{"compound": "a-InGaZnO4 (cooling rate 270 K/ps)", "system": "O atom (bonded to 2 Ga and 2 Zn; to 2 Ga and 1 Zn without the defect; 2.56 Å from the defect) at an O vacancy holding one H (charge +1; as H on metal; the missing O was bonded to 1 In and 2 Ga; nearest metals Ga at 1.8 Å, Ga at 2.0 Å, In at 2.5 Å, In at 3.2 Å and Zn at 3.2 Å)", "method": "LAK on r2SCAN geometries", "remark": "such values missed their lab check; a learned potential made the glass; includes a lasting rearrangement of the glass", "¹⁷O NMR quadrupolar coupling parameter C_Q [MHz]": 3.80}